Computed values

| Compound | Space group | Functional | Peak volumetric MCE entropy change (ΔB = 5 T) [mJ/(cm³ K)] | Peak magnitude of ΔSM for μ₀ΔH = 5 T [J/(kg K)] |
|---|---|---|---|---|
| RhNiF6 | R-3, rhombohedral | classical Monte Carlo in a field (on HSE06's couplings and r2SCAN+U's moments) | 53.8 | 11.2 |
| NiF3 | R-3, rhombohedral | classical Monte Carlo in a field (on HSE06's couplings and r2SCAN+U's moments) | 40 | 8.9 |